Compound, Case, Theory, Remark, Result
reaction Ru(CH2CHCHCH2)(PhEt)* → Ru(PhEt)* + CH2CHCHCH2* on Ru(10-11), PhEt: ethylbenzene, r²SCAN+rVV10//rev-vdW-DF2, "the same calculation in rev-vdW-DF2 missed its lab check; the barrier may be far too high, as the path may not begin at the reactant's lowest pose; the saddle is mainly another motion than the bond's breaking", activation barrier from the adsorbed reactant 0.59 eV; energy of the transition state relative to the gas-phase reactant -5.10 eV
reaction CHCC* → CCC* + H* on Si-terminated ZrSi2(021) (axes c < a < b), -, r²SCAN+rVV10//rev-vdW-DF2, the same calculation in rev-vdW-DF2 missed its lab check, activation barrier from the adsorbed reactant 1.49 eV
CH3CH2CH2* → CH3CH2CH* + H* step on the Si-terminated PtSi(011) slab (axes b < a < c), -, RPBE//rev-vdW-DF2, "the barrier may be too low, as DFT didn't follow the whole path", activation barrier from the adsorbed reactant 1.99 eV
breakdown of SiH2CH3 already adsorbed on molybdenum (110) into CH3* and SiH2*, -, optB88-vdW//rev-vdW-DF2, the same calculation in rev-vdW-DF2 missed its lab check, activation barrier from the adsorbed reactant 1.06 eV